At the MACE-MPA-0 (machine-learned potential) level, neutral vanadium on the Co site in V2MoCo (space group Fm-3m) (32-atom supercell, elemental reference states) shows an energy of formation of -0.14 eV.
According to r²SCAN, a neutral H interstitial in TaMn2S6 (space group C2/m) (27-atom supercell, elemental reference states) (remark: doubtful: it includes the strain energy of another functional's geometry) has an energy of formation of 0.49 eV.
According to MS-B86bl, a neutral O-site vacancy (next to 1 Te) in rubidium tellurate (space group I4/mmm) (35-atom supercell, elemental reference states) (remark: doubtful: it includes the strain energy of another functional's geometry) has an energy of formation of 1.15 eV.
At the r2SCAN+rVV10 level, a neutral Li interstitial in aluminium chloride (space group R-3) (Al-rich case, periodic cell with 32 atoms) (remark: doubtful) shows an energy of formation of 0.99 eV.
At the PET-OMAD-S (machine-learned potential) level, a neutral C-site vacancy (site 1 of 5) in Hf2Zr2MoC5 (space group R3m) (30-atom supercell, elemental reference states) shows an energy of formation of 1.13 eV.
According to PET-OMat-S+D3(BJ) (machine-learned potential), a neutral Ag interstitial in ZrPdSi (space group Pnma) (24-atom supercell, elemental reference states) has an energy of formation of 6.08 eV.
At the optB88-vdW level, a neutral Sn-site vacancy in ordered Si0.5Ge0.4Sn0.1 (space group C2) (40-atom supercell, elemental reference states) (remark: doubtful: it includes the strain energy of another functional's geometry) shows an energy of formation of 2.65 eV.
At the PBEsol level, a neutral Cu interstitial in In3AlP2As2 (space group C2) (32-atom cell, from the pure elements) (remark: doubtful) shows an energy of formation of 1.48 eV.